Simulation summary

| formula | symmetry | case | expt. | functional | remark | surface energy σ [J/m^2] |
|---|---|---|---|---|---|---|
| MgZnO2 | P3m1 | (11-20) surface, 6.6 Å film | - | PBE | - | 1.09 |
| tetragonal HfTiC2 (110) surface | #123 | 8.9 Å film | - | PBEsol | - | 1.84 |
| rutile TiO2 (001) surface | #136 | 7.4 Å film | TiO2 (rutile, P42/mnm): mean surface energy = 2.2 J/m² (surface enthalpy) | PET-MAD-S 1.6 (machine-learned potential) | - | 1.93 |
| tetragonal Fe2CoNi (110) surface | #123 | 8.2 Å film | - | PBE | - | 1.89 |
| PtPdSi | C2/m | (010) surface, 7.9 Å film | - | MACE-MPA-0 (machine-learned potential) | doubtful | 1.32 |
| MoSiC2 | P63mc | (11-20) surface, 7.8 Å film | - | rev-vdW-DF2 | doubtful: it includes the strain energy of another functional's geometry | 2.13 |
| tetragonal SrAg2As2 (100) surface | #129 | 4.4 Å film | - | revPBE+D3(BJ) | - | 1.15 |
| monoclinic ZrTiO4 (001) surface | #13 | 12.7 Å film | - | SevenNet-0 (machine-learned potential) | - | 0.93 |
| cubic TiGa3 (111) surface | #221 | 6.8 Å film | - | r2SCAN | - | 0.67 |
| L12 Pd3Fe | Pm-3m | (111) surface, 6.6 Å film | - | LDA (VWN) | doubtful: it includes the strain energy of another functional's geometry | 1.97 |
| tetragonal AgO4I (001) surface | #88 | 11.7 Å film | - | r2SCAN | - | 0.28 |
| N-phase NaNbO3 (11-20) surface | - | 5.5 Å film | - | PBEsol | - | 0.76 |
| rhombohedral TiTaC2 (11-20) surface | #166 | 6.2 Å film | - | PET-OMAD-S (machine-learned potential) | - | 3.84 |
| rhombohedral SnP3 (10-11) surface | #166 | 16.3 Å film | - | r2SCAN | doubtful: it includes the strain energy of another functional's geometry | 0.38 |
| löllingite (FeAs2) | - | (100) surface plane, 5.2 Å film | - | LDA | doubtful: it includes the strain energy of another functional's geometry | 1.44 |
| monoclinic FeNiB2 (010) surface | #11 | 4.5 Å film | - | PET-OMat-S (machine-learned potential) | - | 2.81 |
| rock salt HfN (001) surface | #225 | 11.2 Å film | - | PBE | doubtful: it includes the strain energy of another functional's geometry | 1.47 |
| CsCl-type MnPd (110) surface | - | 4.3 Å film | - | LDA (VWN) | not the ground state; doubtful: it includes the strain energy of another functional's geometry | 1.74 |
| In2AgSn | P4/mmm | (110) surface, 9.4 Å film | - | PBEsol | doubtful: it includes the strain energy of another functional's geometry | 0.57 |
| orthorhombic LaNiSi2 (001) surface | #63 | 4.1 Å film | - | PET-OMat-S (machine-learned potential) | - | 1.26 |
| SrFCl | P63/mmc | (11-20) surface, 6.2 Å film | - | SevenNet-0 (machine-learned potential) | - | 0.56 |
| ferroelectric orthorhombic HfO2 (010) surface | - | 5.0 Å film | - | PBEsol | - | 1.81 |
| monoclinic AlTaO4 (100) surface | #12 | 17.4 Å film | - | LDA | doubtful: it includes the strain energy of another functional's geometry | 1.81 |
| rhombohedral Ga3Al2NP4 (11-20) surface | #160 | 7.5 Å film | - | PET-OMat-S (machine-learned potential) | - | 0.60 |